First-principles data

GW (G₀W₀@PBEsol) gives sulfur in #14 (+2% biaxial strain parallel to (010), zero out-of-plane strain) a calculated band-gap energy of 3.63 eV. Experiment gives unstrained S (Fddd) a band gap of 2.6 eV (300 K).

vdW-DF3-opt2 predicts that MgCdHg₄S₆ in #8 (under uniaxial strain of +1.6% in the [100] direction) has a calculated direct band gap of 0.244 eV.

DFT-PBEsol predicts that Ir₂Co₂PtAl₅ in #12 has a ΔEf of -0.77 eV atom⁻¹.

hybrid DFT (HSE06) predicts that CaCo₂As₂ in #139 has a ΔEf of -0.54 eV atom⁻¹.